Calculated properties

transition-state theory on optB88-vdW//r²SCAN+rVV10 gives ethanethiol adsorbed on clean (100)-oriented TiN surface (1.16 nm² of surface per supercell) (remark: not checked against measurements) a molecular desorption activation energy from the local Arrhenius slope at 250 °C of 0.74 eV, a log10 of the first-order rate constant for molecular desorption in s⁻¹ at 150 °C of 7.6, a log10 of the first-order rate constant for molecular desorption in s⁻¹ at 250 °C of 9.3, a log10 of the first-order rate constant for molecular desorption in s⁻¹ at 350 °C of 10.4 and a log10 of the first-order rate constant for molecular desorption in s⁻¹ at 450 °C of 11.2.

transition-state theory on optB88-vdW//r²SCAN+rVV10 predicts that MoCl5 adsorbed on a full inhibitor layer of pyridine (bound by pyridine → C5H4N* + ½ H2; 4.6 per nm²) on bare molybdenum(110) (1.54 nm² of surface per supercell) (remark: not checked against measurements; each molecule is taken to wait as the bound ion; the adsorbed precursor is ionized, so this holds only at about one per cell; with estimated vibrations) has a molecular desorption activation energy from the local Arrhenius slope at 400 °C of 2.13 eV, a log10 of the first-order rate constant for molecular desorption in s⁻¹ at 250 °C of -3.7, a log10 of the first-order rate constant for molecular desorption in s⁻¹ at 400 °C of 0.9 and a log10 of the first-order rate constant for molecular desorption in s⁻¹ at 550 °C of 3.8.

transition-state theory on optB88-vdW//r²SCAN+rVV10 predicts that tricarbonyl(cycloheptatriene)molybdenum adsorbed on amorphous Si₃N₄, surface groups: 4.3 NH₂/nm² + 4.3 NH/nm² (1.16 nm² of surface per supercell) (remark: not checked against measurements; one patch of a glass that a learned potential made; the slab has a lower form) has a molecular desorption activation energy from the local Arrhenius slope at 250 °C of 0.89 eV, a log10 of the first-order rate constant for molecular desorption in s⁻¹ at 150 °C of 7.2, a log10 of the first-order rate constant for molecular desorption in s⁻¹ at 250 °C of 9.2, a log10 of the first-order rate constant for molecular desorption in s⁻¹ at 350 °C of 10.6 and a log10 of the first-order rate constant for molecular desorption in s⁻¹ at 450 °C of 11.5.

transition-state theory on rev-vdW-DF2//r²SCAN+rVV10 predicts that MoCl5 adsorbed on a full inhibitor layer of (dimethylamino)trimethylsilane (bound by SiMe3(NMe2) → SiC4H12N* + CH3*; 0.9 per nm²) on unpassivated a-Al₂O₃ slab without adsorbates (1.11 nm² of surface per supercell) (remark: not checked against measurements; one patch of a glass that a learned potential made; with estimated vibrations) has a molecular desorption activation energy from the local Arrhenius slope at 400 °C of 1.14 eV, a log10 of the first-order rate constant for molecular desorption in s⁻¹ at 250 °C of 6.9, a log10 of the first-order rate constant for molecular desorption in s⁻¹ at 400 °C of 9.4 and a log10 of the first-order rate constant for molecular desorption in s⁻¹ at 550 °C of 10.9.

transition-state theory on rev-vdW-DF2//r²SCAN+rVV10 predicts that hexanethiol adsorbed on a-SiO₂ with a surface OH coverage of 4.1 per nm² (1.45 nm² of surface per supercell) (remark: not checked against measurements; one patch of a glass that a learned potential made; the slab has a lower form) has a molecular desorption activation energy from the local Arrhenius slope at 250 °C of 0.87 eV, a log10 of the first-order rate constant for molecular desorption in s⁻¹ at 150 °C of 7.5, a log10 of the first-order rate constant for molecular desorption in s⁻¹ at 250 °C of 9.6, a log10 of the first-order rate constant for molecular desorption in s⁻¹ at 350 °C of 10.9 and a log10 of the first-order rate constant for molecular desorption in s⁻¹ at 450 °C of 11.8.

transition-state theory on optB88-vdW//r²SCAN+rVV10 gives HfCl4 adsorbed on a full inhibitor layer of aniline (bound by aniline → aniline*; 1.8 per nm²), less one molecule per cell, on bare Pt(111) (1.67 nm² cell) (remark: not checked against measurements; with estimated vibrations) a molecular desorption activation energy from the local Arrhenius slope at 250 °C of 2.30 eV, a log10 of the first-order rate constant for molecular desorption in s⁻¹ at 150 °C of -10.2, a log10 of the first-order rate constant for molecular desorption in s⁻¹ at 250 °C of -4.9 and a log10 of the first-order rate constant for molecular desorption in s⁻¹ at 350 °C of -1.4.

transition-state theory on optB88-vdW//r²SCAN+rVV10 predicts that MoO2Cl2 adsorbed on a full inhibitor layer of dichlorodimethylsilane (bound by SiMe2Cl2 → SiC2H6* + 2 Cl*; 2.0 per nm²) on bare tungsten(110) (1.48 nm² of surface per supercell) (remark: not checked against measurements; the inhibitors move aside, over an unknown barrier; with estimated vibrations) has a molecular desorption activation energy from the local Arrhenius slope at 400 °C of 2.54 eV, a log10 of the first-order rate constant for molecular desorption in s⁻¹ at 250 °C of -6.5, a log10 of the first-order rate constant for molecular desorption in s⁻¹ at 400 °C of -1.0 and a log10 of the first-order rate constant for molecular desorption in s⁻¹ at 550 °C of 2.4.

transition-state theory on r²SCAN+rVV10 predicts that RuO4 adsorbed on a full inhibitor layer of benzotriazole (bound by benzotriazole → C6H5N3*; 1.9 per nm²) on bare Ru(0001) (1.57 nm² cell) (remark: not checked against measurements; with estimated vibrations) has a molecular desorption activation energy from the local Arrhenius slope at 250 °C of 3.81 eV, a log10 of the pre-exponential factor for molecular desorption in s⁻¹ at 250 °C of 17.7, a log10 of the first-order rate constant for molecular desorption in s⁻¹ at 150 °C of -27.6, a log10 of the first-order rate constant for molecular desorption in s⁻¹ at 250 °C of -18.9 and a log10 of the first-order rate constant for molecular desorption in s⁻¹ at 350 °C of -13.1.

transition-state theory on HSE06-D3(BJ)//r²SCAN+rVV10 predicts that tetrakis(dimethylamido)hafnium adsorbed on a full inhibitor layer of benzenethiol (bound by PhSH + OH* → C6H5S* + H2O; 4.2 per nm²), less one molecule per cell, on a-HfO₂ with a surface OH coverage of 6.7 per nm² (1.19 nm² of surface per supercell) (remark: not checked against measurements; one patch of a glass that a learned potential made; with estimated vibrations) has a molecular desorption activation energy from the local Arrhenius slope at 250 °C of 0.85 eV, a log10 of the first-order rate constant for molecular desorption in s⁻¹ at 150 °C of 8.9, a log10 of the first-order rate constant for molecular desorption in s⁻¹ at 250 °C of 10.9 and a log10 of the first-order rate constant for molecular desorption in s⁻¹ at 350 °C of 12.2.

transition-state theory on rev-vdW-DF2//r²SCAN+rVV10 gives bis(cyclopentadienyl)dimethylhafnium adsorbed on a-TiO₂ with a surface OH coverage of 4.1 per nm² (1.46 nm² of surface per supercell) (remark: not checked against measurements; one patch of a glass that a learned potential made) a molecular desorption activation energy from the local Arrhenius slope at 250 °C of 0.79 eV, a log10 of the first-order rate constant for molecular desorption in s⁻¹ at 150 °C of 8.7, a log10 of the first-order rate constant for molecular desorption in s⁻¹ at 250 °C of 10.5, a log10 of the first-order rate constant for molecular desorption in s⁻¹ at 350 °C of 11.7 and a log10 of the first-order rate constant for molecular desorption in s⁻¹ at 450 °C of 12.6.

transition-state theory on optB88-vdW//r²SCAN+rVV10 gives HfCl4 adsorbed on amorphous MoO3 with 4.1 OH per nm² (a model of molybdenum's native oxide) (1.46 nm² cell) (remark: not checked against measurements; one patch of a glass that a learned potential made) a molecular desorption activation energy from the local Arrhenius slope at 250 °C of 0.97 eV, a log10 of the first-order rate constant for molecular desorption in s⁻¹ at 150 °C of 5.6, a log10 of the first-order rate constant for molecular desorption in s⁻¹ at 250 °C of 7.9, a log10 of the first-order rate constant for molecular desorption in s⁻¹ at 350 °C of 9.4 and a log10 of the first-order rate constant for molecular desorption in s⁻¹ at 450 °C of 10.4.

transition-state theory on r²SCAN+rVV10 gives HfCl4 adsorbed on a full inhibitor layer of 2,2,6,6-tetramethyl-3,5-heptanedione (enol) (bound by Hthd → C11H19O2* + ½ H2; 1.3 per nm²), less one molecule per cell, on bare Cu(111) (1.48 nm² cell) (remark: not checked against measurements; with estimated vibrations) a molecular desorption activation energy from the local Arrhenius slope at 250 °C of 1.45 eV, a log10 of the pre-exponential factor for molecular desorption in s⁻¹ at 250 °C of 16.8, a log10 of the first-order rate constant for molecular desorption in s⁻¹ at 150 °C of -0.4, a log10 of the first-order rate constant for molecular desorption in s⁻¹ at 250 °C of 2.9 and a log10 of the first-order rate constant for molecular desorption in s⁻¹ at 350 °C of 5.1.